Calculated properties

Q: What does PBEsol on HSE06 geometries give for S on N's site next to a vacancy of Al in wurtzite AlN (space group P63mc) (charge +1, spin 3/2, about Cs symmetry, nucleus: Al with 4 N at 1.88 to 1.90 Å, 1.88 Å from the atom with the most spin) (remark: the ground state is unsure)?
A: The quadrupole coupling eQVzz/h of ²⁷Al is 3.36 MHz and the net spin on the atom (in its Voronoi cell) is -0.002 electrons.